[PBEsol+DMFT] Ti2HfTe6 (#162), biaxially strained by -3% in the (0001) plane: largest screened d-shell local moment in the paramagnetic phase = 0.136 μ_B, largest unscreened (instantaneous) d-shell local moment = 1.556 μ_B, effective mass enhancement = 1.121